| crystal | space group | theory | remark | highest zone-center phonon frequency [cm-1] |
|---|---|---|---|---|
| ordered Sc0.8In0.2N | Immm, #71 | SevenNet-l3i5 (machine-learned potential) | without LO-TO splitting | 608 |
| ScZnAlO4 | R3m, #160 | PBEsol | without LO-TO splitting | 695 |
| Sc2TiSiO7 | Cm, #8 | MACE-MPA-0 (machine-learned potential) | without LO-TO splitting | 924 |
| HfZrNbN3 | Imm2, #44 | PET-MAD-S 1.6 (machine-learned potential) | without LO-TO splitting | 526 |
| In2CS | R3m, #160 | MACE-MPA-0 (machine-learned potential) | without LO-TO splitting | 444 |
| TaNb2C3 | P-3m1, #164 | PBEsol | without LO-TO splitting | 666 |
| ordered WSi0.5Ge1.5 | Amm2, #38 | PET-MAD-S 1.6 (machine-learned potential) | without LO-TO splitting | 338 |
| TaNbAsP | Imm2, #44 | PET-OMat-S (machine-learned potential) | without LO-TO splitting | 368 |
| LuHf2Zr | P-6m2, #187 | MACE-MPA-0 (machine-learned potential) | without LO-TO splitting | 101 |
| Ti4CoAlN2 | P-6m2, #187 | PBEsol | without LO-TO splitting | 598 |
| W2MoS3Se3 | Cm, #8 | MACE-MPA-0+D3(BJ) (machine-learned potential) | without LO-TO splitting | 418 |
| Ge2BiSbTe5 | Cm | PET-OMat-S (machine-learned potential) | without LO-TO splitting | 166 |
| Hg4ZnSe5 | R3m | Stillinger-Weber (force field) | without LO-TO splitting | 309 |
| TiSnS4 | Imma | PET-MAD-S 1.6 (machine-learned potential) | without LO-TO splitting | 365 |
| InGaAlP3 | P3m1 | PBE | without LO-TO splitting | 426 |
| Ti2CrN3 | Immm | PBEsol | without LO-TO splitting | 612 |
| CoPdNi | I4mm, #107 | PBEsol | without LO-TO splitting | 268 |
| In2GaAlSb4 | P3m1, #156 | MACE-MPA-0 (machine-learned potential) | without LO-TO splitting | 286 |
| Sc3In2N5 | C2/m | PET-MAD-S 1.6 (machine-learned potential) | without LO-TO splitting | 602 |
| Li4Ag2PbBi | R3m | PET-OMAD-S (machine-learned potential) | without LO-TO splitting | 310 |
| HfNbC2 | P-6m2, #187 | PBE | without LO-TO splitting | 670 |
| ordered GaP0.4As0.6 | Imm2, #44 | PET-OMAD-S+D3(BJ) (machine-learned potential) | without LO-TO splitting | 372 |
| ordered AlP0.6As0.4 | Imm2, #44 | PET-OMat-S (machine-learned potential) | without LO-TO splitting | 433 |
| InGaAlN3 | P21, #4 | PET-OMAD-S+D3(BJ) (machine-learned potential) | without LO-TO splitting | 705 |